transition-state theory on r²SCAN+rVV10 gives the etch step (*O)3SnF + H2O(g) → (*O)2SnF(OH)···*OH (H2O adding across the Sn-O back bond; Sn in place of the reacting Si atom) on hydroxylated (101) face of α-cristobalite (SiO₂) bearing 4.9 Q³ silanols per nm² (1.63 nm² supercell) (remark: this method missed its lab check on barriers) a log10 of the reaction rate per free site in s⁻¹ from the gas phase at 1 Torr and 600 °C of 4.2, a log10 of the rate constant in s⁻¹ for passage from the adsorbed state through the TS at 25 °C of 3.6, a log10 of the rate constant in s⁻¹ for passage from the adsorbed state through the TS at 250 °C of 7.7 and a log10 of the rate constant in s⁻¹ for passage from the adsorbed state through the TS at 600 °C of 9.8.
transition-state theory on HSE06-D3(BJ)//r²SCAN+rVV10 predicts that the reaction PH3(g) + H* → PH2* + H2(g) (exchange with a surface group; the two bonds swap partners) at a surface Si atom on biaxially strained H-covered Si(001)-(2×1), ε = +3.0% (surface cell area 2.51 nm²) (remark: not checked against measurements) has a log10 of the reaction rate per free site in s⁻¹ from the gas at 1 Torr and 400 °C of -10.8, a log10 of the reaction rate per free site in s⁻¹ from the gas at 1 Torr and 600 °C of -7.6, a log10 of the reaction rate per free site in s⁻¹ from the gas at 1 Torr and 800 °C of -5.5, a log10 of the reaction rate per free site in s⁻¹ from the gas at 1 Torr and 1000 °C of -4.0, a common logarithm of the rate constant in s⁻¹ for the adsorbed reactant to cross the barrier at 400 °C of -3.7 and a common logarithm of the rate constant in s⁻¹ for the adsorbed reactant to cross the barrier at 600 °C of -0.1.
transition-state theory on RPBE//r²SCAN+rVV10 gives the reaction SiH3Cl(g) → SiH2Cl* + H* (dissociative adsorption) at the two atoms of one dimer (bare Ge and bare Ge) on 2×1-reconstructed Si(001), otherwise H-terminated (surface cell area 2.36 nm²) (remark: r2SCAN+rVV10 missed its lab check on barriers) a log10 of the reaction rate per free site in s⁻¹ from the gas at 1 Torr and 400 °C of -2.7, a log10 of the reaction rate per free site in s⁻¹ from the gas at 1 Torr and 600 °C of -1.6, a log10 of the reaction rate per free site in s⁻¹ from the gas at 1 Torr and 800 °C of -0.8 and a log10 of the reaction rate per free site in s⁻¹ from the gas at 1 Torr and 1000 °C of -0.3.
transition-state theory on HSE06-D3(BJ)//r²SCAN+rVV10 gives the reaction C2H4(g) → C2H4* (addition to dangling bonds; one C atom bonds to each site) at two neighbouring atoms of a step's edge (bare C and bare C) on stepped 4H-SiC(0001) surface with bilayer steps, H-terminated except at the reaction site (surface cell area 2.62 nm²) (remark: r2SCAN+rVV10 missed its lab check on barriers; a spin crossing wasn't calculated; a structure isn't fully relaxed; its electronic state is in doubt) a log10 of the reaction rate per free site in s⁻¹ from the gas at 1 Torr and 1100 °C of 2.2, a log10 of the reaction rate per free site in s⁻¹ from the gas at 1 Torr and 1350 °C of 2.4 and a log10 of the reaction rate per free site in s⁻¹ from the gas at 1 Torr and 1600 °C of 2.5.